Calculated properties

Q: What does optB86b-vdW give for a 0°-aligned InSe bilayer with one layer shifting laterally from AbbA BccB to AbbA CaaC registry (at -1% biaxial strain, sites lettered from the bottom, anions in capitals) (remark: not checked against measurements; sensitive to the choice of valence shells)?
A: The shear DW energy (FK model) is 0.629 eV/nm, the Frenkel-Kontorova tensile soliton energy is 1.058 eV/nm and the tensile soliton width (Frenkel-Kontorova model) is 5.83 nm.

Q: What does r2SCAN+rVV10 give for an antiparallel bilayer of ZrSe2 sliding from AbC AcB to AbC BaC stacking (under a vertical pressure of 1 GPa, sites lettered from the bottom, anions in capitals) (remark: not checked against measurements)?
A: The shear DW energy (FK model) is 0.776 eV/nm, the Frenkel-Kontorova tensile soliton energy is 1.219 eV/nm and the tensile soliton width (Frenkel-Kontorova model) is 5.92 nm.

Q: What does rev-vdW-DF2 give for anti-aligned bilayer PtSe2 under interlayer sliding (initial stacking AbC AcB, final stacking AbC BaC) (under a vertical pressure of 4 GPa, sites lettered from the bottom, anions in capitals) (remark: not checked against measurements; sensitive to the choice of valence shells)?
A: The shear DW energy (FK model) is 1.356 eV/nm, the Frenkel-Kontorova tensile soliton energy is 2.257 eV/nm and the tensile soliton width (Frenkel-Kontorova model) is 3.01 nm.

Q: What does optB86b-vdW give for 2L MoS2 (R-type, AbA BcB → AbA CaC sliding) (under a vertical pressure of 0.5 GPa, sites lettered from the bottom, anions in capitals) (remark: not checked against measurements; sensitive to the choice of valence shells)?
A: The shear DW energy (FK model) is 1.029 eV/nm, the Frenkel-Kontorova tensile soliton energy is 1.663 eV/nm and the tensile soliton width (Frenkel-Kontorova model) is 5.81 nm.

Task: estimate the optB86b-vdW result for anti-aligned bilayer HfSe2 under interlayer sliding (initial stacking AbC AcB, final stacking AbC BaC) (under a vertical pressure of 2 GPa, sites lettered from the bottom, anions in capitals) (remark: not checked against measurements; sensitive to the choice of valence shells).
Answer: shear DW energy (FK model) 0.889 eV/nm, Frenkel-Kontorova tensile soliton energy 1.394 eV/nm and tensile soliton width (Frenkel-Kontorova model) 5.04 nm

Task: estimate the rev-vdW-DF2 result for an antiparallel bilayer of HfS2 sliding from AbC AcB to AbC BaC stacking (under a vertical pressure of 8 GPa, sites lettered from the bottom, anions in capitals) (remark: not checked against measurements; sensitive to the choice of valence shells).
Answer: shear DW energy (FK model) 1.408 eV/nm, Frenkel-Kontorova tensile soliton energy 2.188 eV/nm and tensile soliton width (Frenkel-Kontorova model) 3.45 nm

Task: estimate the r2SCAN+rVV10 result for a parallel bilayer of WSe2 sliding from AbA BcB to AbA CaC stacking (at +2% biaxial strain, sites lettered from the bottom, anions in capitals) (remark: not checked against measurements).
Answer: shear DW energy (FK model) 0.876 eV/nm, Frenkel-Kontorova tensile soliton energy 1.389 eV/nm and tensile soliton width (Frenkel-Kontorova model) 6.51 nm

Task: estimate the DFT (LDA) result for 2L WS2 (R-type, AbA BcB → AbA CaC sliding) (at -2% biaxial strain, sites lettered from the bottom, anions in capitals) (remark: not checked against measurements).
Answer: shear DW energy (FK model) 1.143 eV/nm, Frenkel-Kontorova tensile soliton energy 1.803 eV/nm and tensile soliton width (Frenkel-Kontorova model) 6.76 nm

Q: What does rev-vdW-DF2 give for 2L MoSe2 (R-type, AbA BcB → AbA CaC sliding) (under a vertical pressure of 2 GPa, sites lettered from the bottom, anions in capitals) (remark: not checked against measurements; sensitive to the choice of valence shells)?
A: The shear DW energy (FK model) is 1.220 eV/nm, the Frenkel-Kontorova tensile soliton energy is 1.950 eV/nm and the tensile soliton width (Frenkel-Kontorova model) is 4.46 nm.

Task: estimate the DFT (LDA) result for a bilayer of α-In2Se3-type In2S3 (fourfold side down) on α-In2Se3-type In2S3 (fourfold side up) sliding from AcBbA BcCaB to AcBbA CaAbC stacking (sites lettered from the bottom, anions in capitals) (remark: not checked against measurements; a layer's own planes slip at some shifts, so it may keep its form only by symmetry).
Answer: shear DW energy (FK model) 0.717 eV/nm, Frenkel-Kontorova tensile soliton energy 1.311 eV/nm and tensile soliton width (Frenkel-Kontorova model) 6.23 nm

Task: estimate the optB86b-vdW result for anti-aligned bilayer PtS2 under interlayer sliding (initial stacking AbC AcB, final stacking AbC BaC) (sites lettered from the bottom, anions in capitals) (remark: not checked against measurements; sensitive to the choice of valence shells).
Answer: shear DW energy (FK model) 0.914 eV/nm, Frenkel-Kontorova tensile soliton energy 1.522 eV/nm and tensile soliton width (Frenkel-Kontorova model) 5.00 nm

Q: What does optB86b-vdW give for an antiparallel bilayer of SnSe2 sliding from AbC AcB to AbC BaC stacking (at +4% biaxial strain, sites lettered from the bottom, anions in capitals) (remark: not checked against measurements; sensitive to the choice of valence shells)?
A: The shear DW energy (FK model) is 0.820 eV/nm, the Frenkel-Kontorova tensile soliton energy is 1.292 eV/nm and the tensile soliton width (Frenkel-Kontorova model) is 3.66 nm.